LaNiCuGa(11-20) surface [#160] (8.4-Å-thick slab) was studied in MS-B86bl, where its work function φ equals 3.44 eV.